DFT results

crystal	space group	case	method	density of electronic states g(E) within roughly 0.4 eV on either side of the Fermi level [states/eV per atom]
spinel MgTi2O4	-	-	vdW-DF-C09	0.591
AlB2-type TiB2	P6/mmm	-	LDA	0.128
Ca-Pd-Zn compound Ca2Pd2Zn	C2/m	-	optPBE-vdW	0.412
TaMo3Se7Te	P3m1	at 3 GPa	optB88-vdW	0.250